DFT results

We ran a learned potential, on slabs that it relaxed and DFT didn't on LiNi4O8 (C2/m, monoclinic) and found that its ⟨γ⟩_Wulff (MLIP-relaxed slabs, not DFT-relaxed) is 0.83 J/m², its fractional contribution of the dominant facet family to the Wulff surface area, using MLFF-relaxed rather than DFT-relaxed slabs is 54 %, its flatness of the Wulff construction from slabs optimized with a machine-learned interatomic potential and not with DFT is 3.36, its equilibrium morphology elongation (slabs optimised with an ML potential, not with DFT) is 1.02 and its equilibrium morphology sphericity (slabs optimised by ML potential, not by DFT) is 0.72.
When Sr3Bi4O9 (P3, trigonal) is calculated with a learned potential, on slabs that it relaxed and DFT didn't, the ⟨γ⟩_Wulff (MLIP-relaxed slabs, not DFT-relaxed) is 0.38 J/m², the fractional contribution of the dominant facet family to the Wulff surface area, using MLFF-relaxed rather than DFT-relaxed slabs is 72 %, the flatness of the Wulff construction from slabs optimized with a machine-learned interatomic potential and not with DFT is 1, the equilibrium morphology elongation (slabs optimised with an ML potential, not with DFT) is 1.84 and the equilibrium morphology sphericity (slabs optimised by ML potential, not by DFT) is 0.87.